Computed values

r²SCAN+rVV10 predicts that Ba₂Eu₂BiAsO (No. 107) has an O-site Vzz of 2.15 ×10²¹ V/m², an asymmetry parameter of the electric field gradient at O of 0.00, a modulus of the oxygen nuclear quadrupole coupling e²Qq/h of 1.33 MHz and a frequency of the uppermost O NQR line of 0.400 MHz.

r2SCAN meta-GGA predicts that SrMgIr2Si (P4/nmm) has a Sr-site Vzz of 2.72 ×10²¹ V/m², an asymmetry parameter of the electric field gradient at Sr of 0.00, a modulus of the strontium nuclear quadrupole coupling e²Qq/h of 20.0 MHz, a frequency of the uppermost Sr NQR line of 3.34 MHz, a Mg-site Vzz of 0.26 ×10²¹ V/m² and an asymmetry parameter of the electric field gradient at Mg of 0.00.

r2SCAN meta-GGA gives WPd4Pt (P2/m) a W-site Vzz of -12.3 ×10²¹ V/m² and an asymmetry parameter of the electric field gradient at W of 0.57.

r2SCAN meta-GGA predicts that CoV₂Se₄ (No. 12) has a Co-site Vzz of 5.50 ×10²¹ V/m², an asymmetry parameter of the electric field gradient at Co of 0.50, a modulus of the cobalt nuclear quadrupole coupling e²Qq/h of 55.9 MHz, a frequency of the uppermost Co NQR line of 11.7 MHz, a V-site Vzz of 2.84 ×10²¹ V/m² and an asymmetry parameter of the electric field gradient at V of 0.44.

r2SCAN meta-GGA predicts that BaAgScS3 (Pnma) has an Ag-site Vzz of 3.33 ×10²¹ V/m², an asymmetry parameter of the electric field gradient at Ag of 0.08, a Ba-site Vzz of -3.31 ×10²¹ V/m², an asymmetry parameter of the electric field gradient at Ba of 0.14, a modulus of the barium nuclear quadrupole coupling e²Qq/h of 18.9 MHz and a frequency of the uppermost Ba NQR line of 9.47 MHz.

r²SCAN+rVV10 predicts that Ba₂Au₃ZnSb₄ (No. 115) has a Ba-site Vzz of -2.35 ×10²¹ V/m², an asymmetry parameter of the electric field gradient at Ba of 0.78, a modulus of the barium nuclear quadrupole coupling e²Qq/h of 13.4 MHz, a frequency of the uppermost Ba NQR line of 7.36 MHz, a Zn-site Vzz of -1.31 ×10²¹ V/m² and an asymmetry parameter of the electric field gradient at Zn of 0.00.

r2SCAN meta-GGA gives HfTaC (Pnma) a Hf-site Vzz of 27.5 ×10²¹ V/m², an asymmetry parameter of the electric field gradient at Hf of 0.73, a modulus of the hafnium nuclear quadrupole coupling e²Qq/h of 2240 MHz, a frequency of the uppermost Hf NQR line of 453 MHz, a Ta-site Vzz of 5.98 ×10²¹ V/m² and an asymmetry parameter of the electric field gradient at Ta of 0.07.

r2SCAN meta-GGA gives ZrTi₂InB (No. 123) a Zr-site Vzz of -21.4 ×10²¹ V/m², an asymmetry parameter of the electric field gradient at Zr of 0.01, a modulus of the zirconium nuclear quadrupole coupling e²Qq/h of 91.0 MHz, a frequency of the uppermost Zr NQR line of 27.3 MHz, a Ti-site Vzz of -12.7 ×10²¹ V/m² and an asymmetry parameter of the electric field gradient at Ti of 0.05.